First-principles data

r2SCAN meta-GGA gives Y3ZrPd12 (P4/mmm) a free-carrier plasma energy without interband screening of 3.98 eV, a lowest plasmon frequency of 9.43 eV, a solar absorptance of an opaque sample of 49 %, a visible light transmission (VLT) through a 10 nm film of 14 %, a width of the energy range where the principal components of Re ε differ in sign of 0.00 eV and an average imaginary part of the interband relative permittivity (800–2500 nm) of 6.3.

r2SCAN meta-GGA gives Zr8C3N2 (No. 12) a free-carrier plasma energy without interband screening of 2.83 eV, a minimum Drude plasma frequency over polarization directions of 2.02 eV, a lowest plasmon frequency of 16.78 eV, a plasmonic FOM (−Re ε/Im ε) at 633 nm of 0.05, a solar absorptance of an opaque sample of 48 % and a visible light transmission (VLT) through a 10 nm film of 31 %.

r2SCAN+rVV10 gives Sr3In4Bi4 (No. 71) a free-carrier plasma energy without interband screening of 3.19 eV, a minimum Drude plasma frequency over polarization directions of 2.46 eV, a lowest plasmon frequency of 11.40 eV, a solar absorptance of an opaque sample of 44 %, a visible light transmission (VLT) through a 10 nm film of 21 % and a width of the energy range where the principal components of Re ε differ in sign of 0.00 eV.

r2SCAN meta-GGA gives V6RhSi (Pm-3) a free-carrier plasma energy without interband screening of 3.05 eV, a lowest plasmon frequency of 17.60 eV, a plasmonic FOM (−Re ε/Im ε) at 633 nm of 0.36, a solar absorptance of an opaque sample of 33 %, a visible light transmission (VLT) through a 10 nm film of 13 % and an average imaginary part of the interband relative permittivity (800–2500 nm) of 63.

r2SCAN meta-GGA gives La2CuGa3 (No. 187) a free-carrier plasma energy without interband screening of 3.22 eV, a minimum Drude plasma frequency over polarization directions of 2.54 eV, a lowest plasmon frequency of 12.69 eV, a plasmonic FOM (−Re ε/Im ε) at 633 nm of 0.15, a solar absorptance of an opaque sample of 46 % and a visible light transmission (VLT) through a 10 nm film of 33 %.

r2SCAN meta-GGA predicts that TiCrRhGa (No. 216) has a free-carrier plasma energy without interband screening of 2.86 eV, a lowest plasmon frequency of 15.26 eV, a solar absorptance of an opaque sample of 51 %, a visible light transmission (VLT) through a 10 nm film of 18 % and an average imaginary part of the interband relative permittivity (800–2500 nm) of 11.

r2SCAN meta-GGA gives Sc4MgCu3 (Pmmm) a free-carrier plasma energy without interband screening of 3.96 eV, a minimum Drude plasma frequency over polarization directions of 3.67 eV, a lowest plasmon frequency of 12.65 eV, a plasmonic FOM (−Re ε/Im ε) at 633 nm of 0.16, a solar absorptance of an opaque sample of 43 % and a visible light transmission (VLT) through a 10 nm film of 40 %.

r2SCAN meta-GGA predicts that Ba3Pd4In4 (I-43m) has a free-carrier plasma energy without interband screening of 2.78 eV, a lowest plasmon frequency of 9.30 eV, a plasmonic FOM (−Re ε/Im ε) at 633 nm of 0.23, a solar absorptance of an opaque sample of 41 %, a visible light transmission (VLT) through a 10 nm film of 37 % and an average imaginary part of the interband relative permittivity (800–2500 nm) of 37.

r2SCAN meta-GGA gives BaPtZn2P (No. 107) a free-carrier plasma energy without interband screening of 4.71 eV, a minimum Drude plasma frequency over polarization directions of 4.53 eV, a lowest plasmon frequency of 11.67 eV, a solar absorptance of an opaque sample of 52 %, a visible light transmission (VLT) through a 10 nm film of 34 % and a width of the energy range where the principal components of Re ε differ in sign of 0.00 eV.

r2SCAN meta-GGA predicts that Y7Mg (Fm-3m) has a free-carrier plasma energy without interband screening of 2.37 eV, a lowest plasmon frequency of 11.31 eV, a plasmonic FOM (−Re ε/Im ε) at 633 nm of 0.63, a solar absorptance of an opaque sample of 39 %, a visible light transmission (VLT) through a 10 nm film of 35 % and an average imaginary part of the interband relative permittivity (800–2500 nm) of 41.

r2SCAN meta-GGA gives Ti4AlGeC2 (No. 187) a free-carrier plasma energy without interband screening of 3.75 eV, a minimum Drude plasma frequency over polarization directions of 2.90 eV, a lowest plasmon frequency of 17.12 eV, a solar absorptance of an opaque sample of 47 %, a visible light transmission (VLT) through a 10 nm film of 28 % and a width of the energy range where the principal components of Re ε differ in sign of 0.00 eV.

r2SCAN meta-GGA gives Zr8Ag (I4/mmm) a free-carrier plasma energy without interband screening of 4.23 eV, a minimum Drude plasma frequency over polarization directions of 3.02 eV, a lowest plasmon frequency of 15.51 eV, a plasmonic FOM (−Re ε/Im ε) at 633 nm of 0.32, a solar absorptance of an opaque sample of 34 % and a visible light transmission (VLT) through a 10 nm film of 27 %.